{"compound": "Ba3Sn2", "space_group": "R-3", "method": "HSE06", "remark": "the magnetic order is undecided", "largest atomic magnetic moment [Bohr magnetons]": 0.02, "μ_0M_s [T]": 0.01}
{"compound": "Ti11O14", "space_group": "C2/m", "method": "r2SCAN", "remark": "the magnetic order is undecided", "largest atomic magnetic moment [Bohr magnetons]": 0.54, "μ_0M_s [T]": 0.00, "magnitude of the spin polarisation P at the Fermi energy [%]": 0.00}